Computed values

A (110) slab of half-Heusler TiNiSb (t_film = 10.4 Å) was studied in HSE06, where its electronic density of states near the Fermi level (within about 0.2 eV) equals 0.378 states/eV per atom.
A (11-20) slab of VFeSb in P6_3/mmc, hexagonal (t_film = 8.7 Å) was studied in r2SCAN (remark: doubtful), where its electronic density of states near the Fermi level (within about 0.2 eV) equals 0.882 states/eV per atom, its spin polarisation near the Fermi level equals -35.88 % and its maximum local spin moment equals 2.881 μ_B.
Within HSE06, AlVO4 in F-43m is found to have a computed width of the largest electronic gap close to E_F of 5.056 eV and a computed occupied-unoccupied gap of 5.056 eV.
Ba2La2ZnW2O12 in R-3 was studied in r2SCAN, where its unit cell dimension a equals 5.698 angstrom and its lattice constant c equals 27.47 angstrom.